DFT results

DFT-r2SCAN predicts that La2 S5 Ti1 (Pnma) (remark: without LO-TO splitting) has a highest-frequency Γ mode without LO–TO splitting of 351 cm-1.

r2SCAN+U gives MnTiO3 (Cmcm) an average phonon frequency of the Mn atoms of 198 cm-1, an average phonon frequency of the Ti atoms of 361 cm-1 and an average phonon frequency of the O atoms of 416 cm-1.